Calculated properties

According to DD-PBE0, tetragonal Rb$_2$SeCl$_4$IBr in I4mm, No. 107 has a calculated band gap of 3.11 eV.